Computed values

HfC [Fm-3m], Zn migration by the interstitial mechanism
functional: r2SCAN
Bader charge of Zn in the lowest-energy configuration: 0.41 e
magnetic moment of Zn in the lowest-energy state: 0 Bohr magnetons
relaxation volume in the lowest-energy state: 17.7 Å³
shortest Zn-C distance in the lowest-energy state: 2.03 Å
shortest Zn-Hf distance in the lowest-energy state: 2.32 Å

CoAl [Pm-3m], cleavage on the (110) plane, cut between atomic planes 1.99 Å apart, with Co and Al outermost on both sides
functional: r2SCAN
areal density of broken bonds: 71.1 per nm²
elastic stiffness C′_33 (x′_3 along the plane normal): 402 GPa

a single In adatom on monolayer MoSe2
functional: transition-state theory on PBEsol with r²SCAN+rVV10's prefactor
remark: the same calculation in r2SCAN+rVV10 missed its lab check on barriers; only a scale, as the barrier is under 3 kT
hopping rate per path in the easiest direction at 250 °C: 1.9e+11 s⁻¹
hopping rate per path in the easiest direction at 400 °C: 3.2e+11 s⁻¹

ClF3 adsorbed on fluorinated anatase TiO2(101), with 5.2 terminal F and 5.2 bridging F per nm², coverage 0.86 per nm², intact
functional: ωB97M-V//r²SCAN+rVV10
remark: not checked against measurements
Ead (negative values indicate attraction to the surface): -0.30 eV

orthorhombic Hf0.5Zr0.5O2 thin film between (111)-oriented TiN electrodes, O atom (bonded to 2 Hf at 2.06 to 2.11 Å and 1 Zr at 2.07 Å; 2.4 Å from the defect's centre; 3.6 Å into the orthorhombic Hf0.5Zr0.5O2 from the electrode's outer plane that the polarization points away from) at F on O's site (1.4 Å outside the electrode's outer plane that the polarization points away from) in a stack
functional: PBEsol ΔSCF on r²SCAN geometries
remark: atoms' shifts narrowly missed their lab check; one small model of the interface; atoms move off their sites; the stack's own moments are left out; the shift's zero is unsure by a few tenths of an eV
chemical shift of the O 1s line relative to its mean in defect-free orthorhombic Hf0.5Zr0.5O2 3 to 5.5 Å from the metal: -0.38 eV
initial-state part of the O 1s shift (relative to the mean line 3 to 5.5 Å from the metal in the orthorhombic Hf0.5Zr0.5O2 without the defect): -0.49 eV
final-state (screening) part of the O 1s shift (relative to the mean line 3 to 5.5 Å from the metal in the orthorhombic Hf0.5Zr0.5O2 without the defect): 0.11 eV

wurtzite gallium nitride [P63mc], Fe_Ga-P_N complex, charge 0, C3v symmetry, local vibrational mode: the highest of 2, 2-fold degenerate, in a phonon gap
functional: HSE06 at r²SCAN's lattice
remark: its lab check passed, but had no case like this
harmonic wavenumber: 462 cm⁻¹

silicon carbide [F-43m], Ni substituting for Si at the Si-core Lomer edge dislocation, Burgers vector 1/2⟨110⟩, line along ⟨110⟩, glide plane (001), core structure: 5/7 ring, one defect per 12.3 Å of line
functional: dielectric-dependent r²SCAN hybrid on r²SCAN geometries
remark: the same calculation in r2SCAN missed its lab check in Si; the crystal between the cell's cores is strongly sheared
segregation energy from the bulk (charge state -1) to the dislocation core (charge state 0), Fermi level at mid-gap, sign chosen so that positive means attraction: 0.94 eV

wurtzite aluminum nitride [P63mc], Sc_Al-H_i complex, charge +1, atom: Al with 4 N at 1.85 to 1.96 Å, 2.0 Å from the defect
functional: r²SCAN ΔSCF
remark: such values missed their lab check, which had only other elements
ΔBE(Al 2p) vs. defect-free bulk: 0.87 eV
initial-state term of ΔEB(Al 2p) (defective minus perfect crystal): 0.89 eV
final-state relaxation contribution to the Al 2p BE shift from the perfect-lattice value: -0.02 eV

bare (111)-oriented aluminum surface, surface Al atom (bonded to 9 Al, and to Al of the adsorbate; 0.1 Å above the adsorbate-free surface's top heavy atom) beside the adsorbed product of the step AlMe3 → AlMe2* + Me*, at a coverage of 0.91/nm²
functional: r²SCAN on r²SCAN+rVV10 geometries
remark: the product may have lower forms
ground-state Bader charge of Al: -0.08 e
Bader charge of Al with the core hole (hole charge included): -1.50 e

clean GaN(11-20) surface, neutral Sb atom on N's site, 1.14 nm² simulation cell
functional: r²SCAN+rVV10
Bader atomic charge of Sb in layer 1: -0.34 e
Bader charge of Sb in layer 4: -0.69 e
Bader charge of the Sb atom in the fifth atomic layer: -0.71 e

conversion of adsorbed Cu(acac)2 into adsorbed Cu(acac) plus adsorbed acac on Al-terminated θ-CuAl2(001) covered beforehand with 3.8 CH3 per nm², 1.83 nm² cell, acac: acetylacetonate
functional: harmonic transition-state theory on RPBE//rev-vdW-DF2
remark: the surface itself rearranges; an adsorbed state may be short-lived; it may split as it lands; the search may have missed a lower arrangement of the layer; may be too fast, as any rise to the separated fragments isn't counted
log10 of the rate constant of the forward reaction in s⁻¹ at 200 °C: 9.2
log10 of the rate constant of the forward reaction in s⁻¹ at 300 °C: 9.8
log10 of the rate constant of the forward reaction in s⁻¹ at 400 °C: 10.2

AlH(CH3O)* on Al-terminated D0₂₃ (tI16) ZrAl3(110)
functional: rev-vdW-DF2
remark: this method missed its lab check
formation energy relative to Al(s), CH4(g), H2O(g) and H2(g): -0.86 eV

β-silicon nitride, C_Si-Ti_Si complex, net magnetization 1 μB (q = -1), 0 μB (q = -2), metastable geometry for q = -1
functional: HISS
remark: the spin is unsure; a lower electronic state was found; such values missed their lab check
Franck–Condon shift dFC in charge state -1, from the geometry of charge state -2: 2.37 eV
Franck–Condon shift dFC in charge state -2, from the geometry of charge state -1: 2.41 eV

Ge–Si bond oxidation in GeH(SiH3)(OH)-SiH3 (SiGe cluster model) by aqueous H2SO5, alternative pathway (not the lowest found), stepwise oxidation, +3 explicit H2O, 1 M etchant preassociated
functional: r²SCAN-D4/SMD//B3LYP-D4
remark: this method missed its lab check; ωB97M-V's barriers for Ge and SiGe are far above those from measured etch rates
free energy of activation ΔG_act (25 °C, max. rise from reactants or any prior minimum): 68.4 kJ mol⁻¹

reaction Ti(CH3CH(CH3)O)4* → Ti(CH3CH(CH3)O)3(CH3C(CH3)O)* + H* on Si-terminated C54-TiSi2(111) precovered with 17.6 Ti per nm², periodic surface cell of 1.82 square nanometres
functional: harmonic transition-state theory on RPBE//rev-vdW-DF2
remark: the surface itself rearranges; only an estimate, as no saddle converged; may be too fast, as any rise to the separated fragments isn't counted
log10 of the reaction probability per gas-surface collision at 300 °C: 0.0

hexagonal La2O3 [P-3m1], C on La's site, net spin 0 μB at charge -1 and 1 μB at charge -2, in a metastable form at charge -1
functional: DD-r²SCAN
remark: it has rearranged away from the named sites; one charge is never the lowest (negative U); the same atoms are lower as another defect
(-1/-2) defect level above the top of the valence band: 4.83 eV
(-1/-2) defect level below the bottom of the conduction band: 1.20 eV

tetragonal strontium titanate [I4/mcm], point defect Tc_Ti, charge 0, spin 3/2, about C1 symmetry, nucleus: O with 1 Ti at 1.90 Å, 1 Tc at 2.00 Å and 2 Sr at 2.67 to 2.72 Å, 2.0 Å from the atom with the most spin
functional: r²SCAN on HSE06 geometries
remark: some of the distortion may be the host's own
e²qQ/h for ¹⁷O: -2.39 MHz
atomic spin population (Voronoi partitioning): 0.079 electrons

gas-phase transition state en route from WOF4 and H2S to the addition product W(OH)(SH)F4, on the singlet potential energy surface
functional: ωB97X-D3(BJ)
breaking hydrogen–sulfur bond distance: 1.68 Å
bond order (Mayer) of the H–S bond undergoing cleavage: 0.48
forming W–S bond length: 2.59 Å
Mayer bond index for the forming W-S bond: 0.74
forming H–O bond length: 1.19 Å
Mayer bond index for the forming H-O bond: 0.46

Ru2Al3 [I4/mmm], rhodium diffusing by the vacancy mechanism, occupying the Ru lattice site, associated with a missing Ru atom
functional: optB86b-vdW on r²SCAN geometries
remark: not checked against measurements
impurity–vacancy binding energy (positive if attractive): 0.07 eV

α-cristobalite SiO2(101) surface with 4.9 NH2 groups per nm², Zr atom (in C6H18N3Zr; bonded to 3 N, and to 2 N of the surface) of the adsorbed product of the step N-H* + Zr(NMe2)4 → N-Zr(NMe2)3* + HNMe2, at a coverage of 0.61/nm²
functional: PBEsol ΔSCF on r²SCAN+rVV10 geometries
remark: not checked against measurements; one of several forms of this termination; the surface is metastable, as it has a lower form; the product may have lower forms; less sure for a transition metal in a compound
ΔEB(Zr 3d5/2) vs. Zr bonded to 4 N in the free Zr(NMe2)4 molecule: -0.53 eV

H2O2* → OOH* + H* on acac-precovered Ir(111) (3.1 acac/nm²), 1.61 nm² cell, acac: acetylacetonate
functional: harmonic transition-state theory on optB88-vdW//rev-vdW-DF2
remark: the same calculation in rev-vdW-DF2 missed its lab check on clean surfaces' barriers; the layer has a lower arrangement that the search missed; the search may have missed a lower arrangement of the layer
log10 of the rate constant of the forward reaction in s⁻¹ at 200 °C: 7.5
log10 of the rate constant of the forward reaction in s⁻¹ at 300 °C: 8.1
log10 of the rate constant of the forward reaction in s⁻¹ at 400 °C: 8.6

the gas-phase protolysis SiH2I2 + PH3 → PH2SiHI2 + H2
functional: CCSD(T)//ωB97X-D3(BJ)
298 K reaction enthalpy: -13.5 kJ mol⁻¹

Re_6 cluster on the clean wurtzite ZnO(10-10) surface, most stable configuration found, no reaction with the surface
functional: rev-vdW-DF2
remark: the same calculation in r2SCAN+rVV10 missed its lab check; a larger cell may hold a lower, longer shape; rests on an intact structure that is metastable against reacting with the surface
energy gain per atom on clustering of isolated adatoms (positive if clustering is favourable): 3.61 eV
detachment energy of one atom to an isolated adatom: 4.35 eV
excess energy per atom relative to the bulk metal: 2.59 eV
per-atom atomization energy of the supported cluster, to free atoms and the bare surface: 5.50 eV
energy required to break up into separate 4- and 2-atom clusters on the surface: 4.07 eV
energy required to break up into separate 3- and 3-atom clusters on the surface: 5.55 eV

hexagonal boron nitride, point defect Vac_B, at the measured lattice, charge 0, spin 1/2, about C2v symmetry, nucleus: N with 2 B at 1.40 to 1.41 Å, with the most spin, mean of 2 alike
functional: HSE06
remark: may be spin-contaminated
a_iso(¹⁴N): 70.9 MHz
axial part b of the ¹⁴N hyperfine interaction (A∥ = a_iso + 2b): 39.1 MHz
¹⁴N NQCC: 4.82 MHz
asymmetry parameter of the electric-field-gradient (EFG) tensor: 0.27
atomic spin population (Voronoi partitioning): 0.809 electrons
local s-channel spin population (PAW-sphere projection): 0.036 electrons

gas-phase dissociation SiH(NMe2)3⁺ → SiH(NMe2)2 + NMe2⁺ (rearranged)
functional: ωB97M-V//ωB97X-D3(BJ)
remark: not checked against measurements
fragmentation energy at 0 K: 2.53 eV

monoclinic ZrO2 [P21/c], Cl on O's site next to Ga on Zr's site, charge -1, spin 1/2, on the O site with 3 Zr at a mean 2.09 Å, about C1 symmetry, nucleus: Zr with 7 O at 2.05 to 2.30 Å, 3.29 Å from the atom with the most spin
functional: r²SCAN on HSE06 geometries
remark: hardly checked against measurements for such a metal; this charge is never the stable one; much of the isotropic part may be the PAW potential's error; the isotropic part is numerically unsure by about 3 MHz; the orbital term is left out, and may be large; the isotropic part lacks core polarization; in a test radical the isotropic part was over 25% off the all-electron value
a_iso(⁹¹Zr): 8.77 MHz

O vacancy with 2 added F near the interface of Al2O3 on Ga-terminated GaAs(001), 0.1 Å into the amorphous Al2O3 from interface 1, the upper cation-terminated (001) face of GaAs against Al2O3
functional: HSE06
remark: one site in one model
net spin magnetic moment in charge state 0: 0.00 Bohr magnetons

Si(100)-(2×1), with one H on each dimer atom, then modified (H replaced by Br: 0.8 per nm²), recoil ejection of SiBr from the surface, kick along the outward normal to the group SiBr as a whole, which has 3 Si-Si bonds to the surface and whose Si lies 2.08 Å below the highest atom, 1.18 nm² cell at 0 K, one trajectory after a recoil of 19.06 eV, the departing fragment being the kicked atoms with any ligands that hung on them, less any that have broken away
functional: r²SCAN molecular dynamics
departing fragment's kinetic energy normal to the surface at 72.03 fs: 9.58 eV
departing fragment's kinetic energy normal to the surface at 85.81 fs: 8.73 eV
departing fragment's kinetic energy normal to the surface at 98.13 fs: 8.15 eV

rhombohedral YOF [R-3m], N on O's site
functional: r²SCAN with HSE06 band edges
remark: this method missed its lab check on levels
E_ZPL (electron capture, initial charge 0): 4.14 eV
lattice relaxation energy for electron capture by the 0 charge state: 1.23 eV
mean phonon energy of the q → q − 1 electron-capture transition with q = 0: 49 meV
Huang–Rhys factor (lower bound) for electron capture in the 0 charge state: 25.0
classical CC-diagram barrier to nonradiative electron trapping by a defect of charge 0: 1.72 eV
emission FWHM at 300 K for electron capture in charge state 0: 0.67 eV

the reaction Ni(Me-amd)2(g) + 2/5 (CH3)3CNH2(g) → Ni(s) + 16/5 CH3NHCHCH2(g) + 3/5 N2(g), Me-amd: N,N'-dimethylacetamidinate
functional: ωB97M(2) with measured sublimation enthalpies
remark: the same calculation in ωB97M-V missed its lab check
enthalpy change of the reaction at 298 K: 1.55 eV

purple plague [Fm-3m], solute Mn atoms, chemical potentials bounded by the elemental phases or spontaneous vacancy formation, competing compounds not considered
functional: PBEsol on r²SCAN geometries
remark: the same calculation in r2SCAN missed its lab check
activation energy for Al-vacancy-mediated diffusion at equilibrium under Au-rich conditions, referenced to the most stable site: 2.19 eV
Al-rich equilibrium activation enthalpy of diffusion via V_Al, with its most stable site as the zero of energy: 3.43 eV

amorphous In-Ga-Zn oxide (In:Ga:Zn = 1:3:6), O atom (bonded to 1 In and 3 Zn; 2.75 Å from the defect) at an O vacancy (charge 0; the missing O was bonded to 1 Ga and 3 Zn; nearest metals Ga at 1.6 Å, Zn at 1.6 Å, Zn at 2.1 Å, Zn at 2.4 Å and Ga at 3.4 Å)
functional: r2SCAN
remark: such values missed their lab check; a learned potential made the glass
¹⁷O NMR quadrupolar coupling parameter C_Q: 2.83 MHz
EFG tensor asymmetry: 0.62